Computed values

r2SCAN run on o-P₂O₅, (010) face finished: surface energy = 0.87 J/m²